Computed values

interstitial H in amorphous In-Sn-Zn oxide (In:Sn:Zn = 3:1:2)
functional: HISS
remark: a learned potential made the glass; not checked against measurements; some of its traps are shallow in r2SCAN, and may ionise in a larger cell
standard deviation among sites of the energy of the hydroxyl form with two neighbouring trapped electrons minus that of the hydride form in the -1 charge state: 0.46 eV